{"formula": "Cl-covered Si(001)-2×1, strained by −3.0% in its plane", "case": "reaction GeH4(g) + Cl* → H* + GeH3Cl(g) (exchange with a surface group; the two bonds swap partners) at a surface Si atom, 2.22 nm² supercell", "xc": "ωB97M-V//r2SCAN+rVV10 with a CCSD(T) cluster correction", "remark": "not checked against measurements", "precursor-state adsorption energy before reaction (negative = bound) [eV]": -0.16, "reaction energy ΔE, separated reactants → separated products [eV]": 0.21, "E(adsorbed products) − E(separated reactants), before desorption [eV]": 0.32}